| crystal | space group | case | method | remark | result |
|---|---|---|---|---|---|
| bare Rh(111) | - | ordered monolayer of the phosphonic acid C12H24F3O3P (R-PO(OH)2 → RPO3H* + ½ H2, R = 12,12,12-trifluorododecyl) | rev-vdW-DF2 | this kind of calculation missed its lab check | packing density with the lowest energy per molecule (out of 3.22, 4.02 and 4.6) 4.02 molecules/nm² |
| rock-salt MgO | - | P in an interstitial position, 1E20 defects/cc, defect charge -1, free-carrier scattering off | PBEsol (partly with r²SCAN force constants) + T-matrix and Boltzmann transport | the same calculation in r2SCAN missed its lab check on dopants that give free carriers; the defect's scattering is probably a little low | mean phonon-defect scattering rate (2 THz) 15 ns⁻¹; mean phonon-defect scattering rate (3 THz) 120 ns⁻¹; mean phonon-defect scattering rate (4 THz) 430 ns⁻¹; mean phonon-defect scattering rate (6 THz) 390 ns⁻¹; mean phonon-defect scattering rate (8 THz) 230 ns⁻¹; mean phonon-defect scattering rate (12 THz) 320 ns⁻¹ |
| amorphous indium-gallium oxide (1:5 In:Ga) | - | O atom (bonded to 1 In and 3 Ga; to 1 In and 2 Ga without the defect; 3.92 Å from the defect) at an O vacancy (charge +2; the missing O was bonded to 3 Ga; nearest metals Ga at 1.9 Å, Ga at 2.2 Å, Ga at 2.8 Å, Ga at 3.0 Å and Ga at 3.3 Å) | r2SCAN meta-GGA | such values missed their lab check; a learned potential made the glass; includes a lasting rearrangement of the glass | quadrupole coupling C_Q of ¹⁷O -2.18 MHz; field-gradient asymmetry η 0.58 |
| HCOO adsorbed on the Ir(111) surface precovered with 2.9 × 10^14 PF3/cm² | - | slab cell with a surface area of 1.03 nm² | rev-vdW-DF2 | - | shortest bond from adsorbate O to surface Ir 2.11 Å; O-C bond length within the adsorbate 1.27 Å; C-H bond length within the adsorbate 1.10 Å |
| YAG (Y3Al5O12) | Ia-3d, No. 230 | Cu on the Al site, at the 16a Wyckoff position with 6 O nearest neighbours, average distance 1.92 Å | HSE06 hybrid DFT | - | distance from the Cu atom to its nearest neighbour, O (charge -1) 2.01 Å; displacement of the Cu atom from the lattice site (charge -1) 0.00 Å; distance from the Cu atom to its nearest neighbour, O (charge -2) 2.19 Å; displacement of the Cu atom from the lattice site (charge -2) 0.02 Å |
| C | Fd-3m | Se on C's site, charge +1, 1 unpaired electron | HSE06 (partly with r²SCAN force constants) + T-matrix | not checked against measurements; leaves out scattering by the defect's spin or reorientation; from a small supercell, whose images affect the defect strongly | lowest resonant phonon-scattering frequency (sharp or broad, from the scattering phase shifts) 6.3 THz |
| wurtzite InN | P63mc, No. 186 | Y on the In site, neutral, defect concentration 1 × 10²⁰ cm⁻³ | HSE06 (partly with r²SCAN force constants) + T-matrix and Boltzmann transport | the same calculation in r2SCAN missed its lab check | mean phonon-defect scattering rate from the force-constant change alone (0.5 THz) 0.015 ns⁻¹; mean phonon-defect scattering rate from the force-constant change alone (1 THz) 0.22 ns⁻¹; mean phonon-defect scattering rate from the force-constant change alone (1.5 THz) 1.1 ns⁻¹; mean phonon-defect scattering rate from the force-constant change alone (2 THz) 3.8 ns⁻¹; mean phonon-defect scattering rate from the force-constant change alone (3 THz) 12 ns⁻¹; mean phonon-defect scattering rate from the force-constant change alone (4 THz) 4.2 ns⁻¹ |
| O/Au(111) with 20.6 O atoms nm⁻² adsorbed on the originally clean surface | - | removal of one surface atom as Au(g), 0.87 nm² slab cell | r²SCAN+rVV10 | not checked against measurements; a rebuilt layer, which a real surface needn't reach; an upper bound | removal energy (at the easiest site found, with any ligands taken from the surface) 4.97 eV |
| dimerized (100) surface of Si0.5Ge0.5 with (2×1) periodicity and one chlorine atom adsorbed on each dimer atom | - | surface Si atom (bonded to Cl, Ge and Si, and to O of the adsorbate; 2.3 Å below the adsorbate-free surface's top heavy atom) beside intact adsorbed O2, at a coverage of 0.82/nm² | r²SCAN on r²SCAN+rVV10 geometries | one random arrangement of the alloy; at best metastable, as a reacted form is lower; a bond of the surface opens | Bader charge of Si (ground state) 1.33 e; Bader charge of Si (with the core hole, counting its charge) 0.70 e |
| Ni atom occupying an Ta site in amorphous Ni50Ta50 | - | mean of the per-site values | PBEsol on r²SCAN geometries | not checked against measurements; a learned potential made the glass; only 2 sites gave a value; sites were chosen for an easy hop of the host's atom | binding energy to a neighbouring Ta vacancy (positive if they attract) -0.54 eV; barrier to hop into a neighbouring Ta vacancy 0.54 eV |
| AlHI_ads → AlI_ads + H_ads on aluminum-terminated Ni2Al3(10-11) | - | - | harmonic transition-state theory on optB88-vdW//rev-vdW-DF2 | the same calculation in rev-vdW-DF2 missed its lab check on barriers | log10 of the forward rate constant in s⁻¹ (200 °C) 10.0; log10 of the forward rate constant in s⁻¹ (300 °C) 10.5; log10 of the forward rate constant in s⁻¹ (400 °C) 10.9; log10 of the backward rate constant in s⁻¹ (300 °C, per site at unit coverages) 8.3 |
| the aqueous cleavage of the Si-N bond of Si(OH)2F-NHSiH3 (a cluster model of silicon nitride) by H2PO4⁻ | - | 3 further explicit waters, etchant at 1 mol/L, associative path | ωB97M-V/C-PCM//B3LYP-D4 | this method missed its lab check; the change with temperature is unreliable; ωB97M-V's Si-N barriers are far below those from measured etch rates | log10 of the Eyring rate per bond in s⁻¹ (80 °C, 1 mol/L of etchant) 4.9; log10 of the Eyring rate per bond in s⁻¹ (160 °C, 1 mol/L of etchant) 4.4 |
| α-Al2O3(0001) bearing 5.1 terminal OH and 5.1 bridging OH per nm² (hydroxylated) | - | reaction O-H* + MgCp2 → O-Mg(C5H5)* + CpH (first ligand exchange), A_cell = 1.37 nm² | HSE06-D3(BJ)//r²SCAN+rVV10 | other bonds change too | calculated gap of the thin slab with its surface states (after the step, with any gaseous product gone) 4.58 eV; highest occupied level of the slab (after the step, with any gaseous product gone, relative to vacuum) -6.06 eV; lowest unoccupied level of the slab (after the step, with any gaseous product gone, relative to vacuum) -1.48 eV |
| Cd_W in free-standing monolayer 2H-WS2 | - | - | r²SCAN+rVV10 | - | most stable charge with Fermi level in mid gap 0.00 e |
| third transition state for Si–N bond cleavage by aqueous H3PO4 in the silicon nitride cluster model SiF3-N(SiH3)2 | - | no further explicit waters, etchant at 1 mol/L, associative path; at this point: Si-N breaks | ωB97M-V/SMD//B3LYP-D4 | - | Si-N Wiberg bond order (bond to the leaving group) 0.17; intrinsic atomic orbital charge on the central Si 2.10 e; intrinsic atomic orbital charge on the leaving N -1.15 e |
| O on N's site with added H near the interface of Si3N4 on the polar faces of GaN | - | 1.4 Å deep in GaN, interface 1, Ga-face (0001) GaN/Si3N4 | r2SCAN meta-GGA | one site in one model; its depth differs with its charge; the same calculation in HSE06 missed its lab check | transition level above valence band of GaN (+2/0) 2.07 eV |
| P atom inserted into amorphous TiB2 | - | geometry-optimized from the largest cavities, site average | PBEsol on r²SCAN geometries | not checked against measurements; a learned potential made the glass; the glass settled further at some sites; an estimate, as the glass settled further at some sites | solution energy (against bulk P) -0.23 eV |
| hydroxylated monoclinic ZrO2(-111) with terminal OH at 2.3, bridging OH at 2.3 and H2O at 2.3 per nm² | - | etch step *Zr + *OH + HF(g) + NH3(g) → *Zr-F + H2O(g) + NH3(g) (HF turning OH into H2O, with NH3 as the proton's relay), A_cell = 1.33 nm² | r²SCAN+rVV10 | not checked against measurements; a better way to the gas may need less; a higher saddle may lie on the way; the saddle covers only a later part of the step | overall barrier (largest rise from any state to a later one, desorption included) 1.93 eV |
| baddeleyite-type HfO2 | - | N on the O site adjacent to Y on the Hf site, charge state -1, total spin 1/2, O site with CN = 4 (avg. O–Hf 2.20 Å), point group ≈ C1 | PBEsol on HSE06 geometries | this charge is never the stable one | net spin on all the Hf atoms 0.00 electrons; net spin on all the N atoms 0.71 electrons; net spin on all the O atoms 0.26 electrons; net spin on all the Y atoms 0.03 electrons |
| initially bare ZrN(100), after adsorbing 14.3 Cl per nm² | - | 0.84 nm² cell | r²SCAN+rVV10 | a rebuilt layer, which a real surface needn't reach; from a provisional projection; its electronic state is in doubt; the slab may be too thin; this coverage is unstable against its neighbours, or a lower structure was missed | mean ICOHP of the intact back bonds to N before the modification (surface Zr bonded to 2 Cl of the added atoms) -3.69 eV; mean ICOHP of the intact back bonds to N after the modification (surface Zr bonded to 2 Cl of the added atoms) -3.51 eV |
| TaSi2 | P6222, No. 180 | freestanding 0.87-nm-thick (0001)-oriented thin film, 4-layer slab at 300 K, current in the [11-20] direction | r2SCAN meta-GGA | not checked against measurements | ballistic conductance per width (Fermi level shifted by -0.2 eV) 6.64 G₀/nm; ballistic conductance per width (Fermi level shifted by -0.1 eV) 6.33 G₀/nm; ballistic conductance per width (Fermi level shifted by +0.1 eV) 6.84 G₀/nm; ballistic conductance per width (Fermi level shifted by +0.2 eV) 6.37 G₀/nm |
| reaction Ti(N(CH3)2)3(Cp)* → Ti(CH3NCH2)(N(CH3)2)2(Cp)* + H* on Si-terminated C54-TiSi2(111) precovered with 17.6 Ti per nm² | - | slab cell with a surface area of 1.82 nm² | r²SCAN+rVV10//rev-vdW-DF2 | the same calculation in rev-vdW-DF2 missed its lab check on clean surfaces' barriers; the program warned about an electronic state | energy of the transition state relative to the gas-phase reactant -3.32 eV |
| amorphous indium-zinc oxide (1:2 In:Zn) | - | Zn atom (bonded to 4 O; 3.48 Å from the defect) at an O vacancy holding one H (charge -1; as H on metal; the missing O was bonded to 4 Zn; nearest metals Zn at 1.6 Å, Zn at 1.6 Å, Zn at 1.8 Å, Zn at 2.1 Å and Zn at 3.3 Å) | r2SCAN meta-GGA | such values missed their lab check; a learned potential made the glass; it may ionize in a larger cell; metals trap two of the electrons, and in HSE06 such forms are almost never as stable as charge +1; the sign means little, as η is near 1 | quadrupole coupling C_Q of ⁶⁷Zn 17.4 MHz; field-gradient asymmetry η 0.97 |
| wurtzite GaN | - | Mg on the Ga site adjacent to Mn on the Ga site, charge 0, spin 3/2, about Cs symmetry, nucleus: Mg with 4 N at 2.02 to 2.12 Å, part of the defect, 3.18 Å from the atom with the most spin | HSE06 hybrid DFT | - | quadrupole coupling eQVzz/h of ²⁵Mg 7.10 MHz; field-gradient asymmetry η 0.45; net spin on the atom (in its Voronoi cell) 0.003 electrons; net s spin on the atom (in its PAW sphere) 0.001 electrons; net p spin on the atom (in its PAW sphere) 0.001 electrons |